PdPt$_{3}$Se$_{4}$S$_{4}$ (P-1, #2) was studied in GGA-PBEsol, where its ΔH$_{f}$ equals -0.3 eV atom⁻¹.